crystal, space group, system, theory, remark, surface energy [J/m2]
Sc3Cu, Immm, "(010) surface, 7.1 Å film", r2SCAN+D3(BJ), -, 1.43
Ir4Al, I4/m, "(100) surface plane, film thickness 9.0 Å", r2SCAN, -, 3.21
BaYNO, Pca2_1, "(100) surface plane, film thickness 7.1 Å", mBEEF, doubtful: it includes the strain energy of another functional's geometry, 0.80
Mo3Co3Al2, R32, "(10-10) surface plane, film thickness 8.0 Å", r2SCAN+rVV10, doubtful: it includes the strain energy of another functional's geometry, 2.67
LaAl3O6, C2/c, "(001) surface plane, film thickness 5.4 Å", HISS, doubtful: it includes the strain energy of another functional's geometry, 1.31
YPt2Al, R-3m, "(11-20) surface, 8.7 Å film", HSEsol, doubtful: it includes the strain energy of another functional's geometry, 1.66
Zr3PdAu2Zn3, P-62m, "(10-10) surface plane, film thickness 19.3 Å", r2SCAN, doubtful: it includes the strain energy of another functional's geometry, 1.89
RbScTe2, P6_3/mmc, "(11-20) surface plane, film thickness 10.6 Å", r2SCAN+D3(BJ), -, 0.51